DFT results

We ran LDA on Ti2CO2 in I-4m2 and found that its calculated electronic band gap is 0.95 eV.